First-principles data

With GGA-PBEsol, we obtain for cubic perovskite PbHfO₃ an E − E(P4mm) of 23.77 meV atom⁻¹. With SCAN, we obtain for AgIn intermetallic in R-3m (remark: doubtful: it includes the strain energy of another functional's geometry) an E − E(P4mm) of -2.46 meV atom⁻¹.